Simulation summary

r²SCAN gives an O atom (bonded to 2 In and 2 Zn; 3.98 Å from the defect) at interstitial H (charge -1; as H on metal; nearest metals Zn at 1.8 Å, Ga at 1.8 Å, Zn at 2.2 Å, Zn at 2.5 Å and Zn at 2.7 Å) in amorphous In-Ga-Zn oxide (In:Ga:Zn = 1:1:4) (remark: not checked against measurements; a learned potential made the glass; usually not the lowest form at this charge; without the cell's charged background, about 0.2 eV higher per unit of positive charge; with the core hole its sign may differ) an initial-state ΔBE(O 1s) vs. the O mean in the defect-free film of 0.42 eV and a defect-induced initial-state shift in the O 1s binding energy of the same atom of 0.15 eV.
r2SCAN+rVV10 gives an N atom (in C4H13N2Si; bonded to 2 C and Si, and to Ti of the surface) of the adsorbed product of the step SiH(NMe2)3 → SiH(NMe2)2* + NMe2* on pristine TiN(100) (coverage 0.86 per nm²) (remark: the program warned about the relaxation's electronic state; the product may have lower forms) a d(N–C) of 1.47 Å, a d(N–Si) of 1.90 Å, a N–Ti bond length to the surface of 2.29 Å and a height relative to the topmost heavy atom of the surface before adsorption of 2.2 Å.
RPBE//rev-vdW-DF2 gives the surface reaction C2H5_ads → CH3CH_ads + H_ads on RuAl(110), Al/Ru termination a reaction barrier measured from the adsorbed reactant of 0.25 eV.
r²SCAN predicts that V on C's site in 3C-SiC (F-43m) (charge +1, 2 unpaired electrons, V relaxed off the site, like an interstitial beside a vacancy) has a d(V–Si) for the 2nd–3rd closest Si neighboring V or its starting site of 2.23 Å, a V–Si stretching force constant for the 2nd to 3rd nearest Si atoms among the neighbors of V and of its initial site of 15.3 eV/Å², an interatomic distance between V and the 4th nearest of the silicon atoms neighboring it or its starting position of 2.99 Å and a V–Si bond-stretching force constant (4th closest Si atom among the neighbours of V and of its original site) of -1.1 eV/Å².
PBE0-D3(BJ)//ωB97X-D3(BJ) predicts that the gas-phase oxidative addition of CH4 to IrH(CO)3 to form IrH2(CH3)(CO)3 (remark: the same calculation in ωB97M-V missed its lab check on activation energies) has an activation enthalpy ΔH‡ at 298 K for the singlet pathway from isolated reactants of 88.6 kJ mol⁻¹.
PBEsol ΔSCF on r2SCAN+rVV10 geometries gives an F atom (in F2Si; bonded to Si; one of 2 alike) of reacted SiF2 (turned into CH3F2Si (with CH3 from the slab, on Si)) on α-cristobalite SiO2(101) with 2.4 OSiMe3 and 2.4 OH per nm² (coverage 0.61 per nm²) (remark: not checked against measurements; one of several forms of this termination; other products may be lower) a F 1s core-level shift (CLS) from the line of F bound to Si in gas-phase SiF2 of -1.96 eV.
PBEsol on rescaled r2SCAN geometries gives a freestanding 0.42-nm-thick (110)-oriented thin film of OsSi (osmium monosilicide) (Pm-3m) (2 atomic layers, 300 K, current along [1-10]) (remark: not checked against measurements) a width-normalised ballistic conductance for a chemical potential shift of -0.2 eV of 6.37 G₀/nm, a width-normalised ballistic conductance for a chemical potential shift of -0.1 eV of 6.30 G₀/nm, a width-normalised ballistic conductance for a chemical potential shift of +0.1 eV of 7.51 G₀/nm and a width-normalised ballistic conductance for a chemical potential shift of +0.2 eV of 7.17 G₀/nm.
r2SCAN on HSE06 geometries predicts that Al on C's site next to B on C's site in C (Fd-3m) (charge +1, spin 1/2, about Cs symmetry, nucleus: C with 4 C at 1.53 to 1.55 Å, 2.37 Å from the atom with the most spin) (remark: probably depends on the cell's size) has a site spin magnetisation (Voronoi-cell integration) of 0.027 electrons.
RPBE//rev-vdW-DF2 predicts that the reaction ZrCpCl3* → ZrCpCl2* + Cl* on Al-terminated D023-ZrAl3(110) (remark: this method puts whole depositions too far uphill) has a ΔE of reaction with adsorbates at infinite separation of -0.65 eV.
r2SCAN+rVV10 gives the band of the bend of SH bonded to three Zn (the lower in wavenumber of 2 such; one mode per cell) at the reacting site before the step S-H* + HfCl4 → S-HfCl3* + HCl on zinc-blende ZnS(110), with one H2S for each top Zn, a third of them split into SH and H (1.2 nm² cell) a harmonic frequency of 555 cm^-1 and a harmonic frequency ω of the deuterated analog (D for H) of 408 cm^-1.
PBEsol on rescaled r2SCAN geometries gives a freestanding 3-nm-thick (010)-oriented thin film of NiSi (nickel monosilicide) (Pnma) (18 atomic layers, with 3.5 H atoms/nm² adsorbed in an ordered layer on the top face) (remark: not checked against measurements) an adsorption energy per H atom relative to ½ H2 (negative = bound, no ZPE) of -0.47 eV.
binary-encounter-Bethe (BEB) theory on G0W0 levels//ωB97X-D3(BJ) predicts that gaseous PCl2Br (name: bromodichlorophosphine) (remark: this method missed its lab check) has a maximum total ionisation cross section by electron impact of 14.3 Å².